Calculated properties

gas-phase reaction GaH2 → GaH + H by PBE0-D3(BJ) → Ga-L bond length in the reactant (L = leaving ligand, bound through H) 1.580 Å, summed Wiberg-Mayer bond order to the departing ligand 0.95, relaxed bond stiffness (inverse compliance) of the bond being cleaved 196 N/m, sum of Bader atomic charges over the leaving ligand in the reactant -0.38 e, electronic dissociation energy to unrelaxed fragments 184 kJ mol⁻¹
gas-phase reaction GaH2(NEt2) → GaH(NEt2) + H by PBE0-D3(BJ) → Ga-L bond length in the reactant (L = leaving ligand, bound through H) 1.547 Å, summed Wiberg-Mayer bond order to the departing ligand 0.94, relaxed bond stiffness (inverse compliance) of the bond being cleaved 232 N/m, sum of Bader atomic charges over the leaving ligand in the reactant -0.39 e, electronic dissociation energy to unrelaxed fragments 346 kJ mol⁻¹